DFT results

compound, space group, theory, result
Cs4SnGe3Cl12, Im-3m, r2SCAN+rVV10, ηQ(Ge) 0.00; absolute value of the nuclear quadrupole coupling constant of germanium 10.5 MHz; highest zero-field quadrupole resonance frequency of the Ge nuclei 1.75 MHz
Sc3Pd2Cu, P4/mmm, r2SCAN meta-GGA, shear elastic modulus 43.9 GPa; Young modulus 116 GPa; negative ratio of transverse to axial strain 0.33; volumetric mass density 6.48 g cm⁻³; bulk modulus −V(∂P/∂V) 112 GPa; universal anisotropy 0.04
calcium palladium gallium silicide Ca3PdGa3Si2, P-62m, r2SCAN meta-GGA, incompressibility 70 GPa
τ-Ni21B6Sb2, -, r2SCAN meta-GGA, net magnetization 0.1 μB per atom